DFT results

Task: estimate the DFT-HSE06 result for NiK₄P₂S₈ (#2).
Answer: minimum optical phonon frequency ω_min at the Γ point (imaginary modes negative) 37.48 1/cm

Q: What does DFT-HSE06 give for Cu2Co2PtNi (P4/mmm)?
A: The density of states within about 0.2 eV of the Fermi energy is 0.332 states/eV per atom, the spin polarization P close to the Fermi level is -30.65 % and the highest spin moment of any atom is 2.350 μB.